Calculated properties

Formula, Space group, System, Theory, Remark, Result
one Mo adatom on strained Ru(0001) (εxx = εyy = +3%), -, -, GGA-PBEsol, the same calculation in r2SCAN+rVV10 missed its lab check on metal adatoms, Eb of the adatom relative to the free atom (negative = bound) -6.334 eV
"CH4 adsorption complex on OH-covered amorphous InGaZnO4, with 6.9 OH groups/nm²", -, "coverage 0.86 per nm², intact", rev-vdW-DF2//r2SCAN+rVV10, "not checked against measurements; one small patch, and a learned potential made the glass; the surface is metastable, as it has a lower form", "E_slab+ads − E_slab − E_ads,free -0.23 eV"
SiMe3(NMe2) adsorbed on α-cristobalite SiO2(101) with 4.9 single silanols per nm², -, "coverage 0.61 per nm², intact", HSE06-D3//r2SCAN+rVV10, the same calculation in r2SCAN+rVV10 missed its lab check, "E_slab+ads − E_slab − E_ads,free -1.05 eV"
"TiI4 adsorption complex on OH-covered amorphous HfO2, with 6.7 OH groups/nm²", -, "coverage 0.84 per nm², intact", rev-vdW-DF2//r2SCAN+rVV10, "not checked against measurements; one small patch, and a learned potential made the glass", "E_slab+ads − E_slab − E_ads,free -1.69 eV"
two H at a single O vacancy site in amorphous Ga Zn oxide with Ga and Zn in the atomic ratio 5:1, -, "8 sampled sites that can trap electrons, Fermi level at the conduction band minimum", DD-PBE0, a learned potential made the glass; not checked against measurements, fraction of sites with stable charge state 0 100 %
TaC, Fm-3m, "Cl trapped at a vacancy of C, Cl next to 6 Ta and 12 C, including the vacancy's formation, Cl taken from Cl2 gas, removed C referred to the pure element", r²SCAN, not checked against measurements, E_sol (no ZPE) 3.14 eV; dissolution energy including zero-point vibrational energy 3.18 eV
otherwise hydrogen-saturated 2×1 silicon (001) surface, -, "band of the symmetric B-Cl stretch of Cl bonded to B (mixed with the motion of the slab's own bonds; Si-B stretch of B bonded to two Cl and Si; one mode per cell) at the reacting site after the step BCl3(g) → BCl2* + Cl* (at the two atoms of one dimer (bare Si and bare Si)), 2.4 nm² cell", r2SCAN+rVV10, the product may have lower forms, ν̃_harm 451 1/cm
CCCCC* → CCC* + C2* step on the Al-terminated (110) facet of γ-TiAl, -, -, rev-vdW-DF2, "the saddle has no imaginary mode on a rigid slab; the barrier may be too low, as DFT didn't follow the whole path", d(C–C) at the saddle point for the bond being cleaved 2.56 angstrom; q_Bader(ads) at the TS -5.87 e; ΔE_ZPE‡ for the forward reaction -0.05 eV
"HF adsorbed on hydroxylated α-Al2O3(1-102), with 4.1 terminal OH and 4.1 bridging OH per nm²", -, "coverage 0.82 per nm², reacted: split into F (on Al) and H (on O), 1 F-H bond opened", RPBE-D3//r2SCAN+rVV10, not checked against measurements, reactive adsorption energy relative to the gas-phase molecule (negative = exothermic) -2.21 eV
Cl-loss channel forming SeO⁻ in DEA to gaseous SeOCl, -, -, CCSD(T)//ωB97X-D3(BJ), not checked against measurements, thermochemical threshold at 0 K 0.81 eV
clean (110) surface of molybdenum, -, "surface Mo atom (bonded to 10 Mo, and to 2 F of the adsorbate; level with the adsorbate-free surface's top heavy atom; one of 2 alike) beside the adsorbed product of the step WF4* → WF3* + F* (earlier: WF6 dissociates at its bond to F, then the fragment gives F to the face), coverage 0.89 per nm²", RPBE ΔSCF on r2SCAN+rVV10 geometries, "its lab check passed, but had no case like this; the product may have lower forms", "Mo 3d5/2 binding energy (referenced to the Fermi level, calibrated to one measured line) 227.97 eV; Mo 3d5/2 binding energy shift relative to the substrate peak 0.07 eV"
ZnTe, F-43m, "intrinsic stacking fault on (111), under 3% compressive strain along the plane's normal, counting the work against that constant stress", HSE06 on r2SCAN geometries, not checked against measurements, fault energy per unit area 26.8 mJ/m²